Computed values

Task: estimate the r2SCAN+rVV10 result for a surface N atom (bonded to 2 Si, and to Si of the adsorbate; 0.2 Å below the adsorbate-free surface's top heavy atom) beside reacted SiH2(NHtBu)2 (split into C8H19N2Si (on N and Si), H (on Si) and 2 × H (on N)) on bare β-Si3N4(0001) (coverage 0.67 per nm²) (remark: the surface is metastable, as it has a lower form; other products may be lower).
Answer: minimum N–Si bond length 1.74 angstrom, longest N–Si bond length 1.77 angstrom and interatomic distance of the N-Si bond (substrate to adsorbate) 1.88 angstrom